Simulation summary

According to ωB97X-D3(BJ), the vapor-phase ligand metathesis of WO2Cl2 with SiH2Cl2 giving WH(O)2Cl and SiHCl3 has a bond length r(W–Cl) (reactant 1, reacting bond) of 2.25 Å, a Mayer bond order of the reacting W-Cl bond in the first reactant of 1.09, a Hirshfeld stockholder charge of the first reactant's tungsten atom of 0.78 e, a bond distance d(Si–H) (reactant 2, reacting bond) of 1.47 Å, a Mayer bond order of the reacting Si-H bond in the second reactant of 0.94 and a q(Si) (Hirshfeld, second reactant) of 0.35 e.
At the ωB97X-V level, the reactant-side complex (gas-phase ligand exchange, WO(CH3)Cl3 + Al(CH3)3 → WO(CH3)2Cl2 + Al(CH3)2Cl) (multiplicity = 1) shows a W–Cl distance (bond broken in the reaction) of 2.27 Å, a W–Cl Mayer BO (bond cleaved in the reaction) of 1.16, an Al–C distance (bond broken in the reaction) of 1.97 Å, an Al–C Mayer BO (bond cleaved in the reaction) of 1.02, a W-C bond distance (bond that forms during the reaction) of 3.92 Å and a MBO(W–C) for the bond formed during the reaction of 0.03.